Computed values

Crystal  Symmetry  Case  Theory  Specific surface energy [J/m^2]
tetragonal Cd2PbTe4  #121  (001) surface plane  r2SCAN+rVV10  0.3
tetragonal MgSr3GeTe2  #129  (001) surface plane  r2SCAN+rVV10  0.4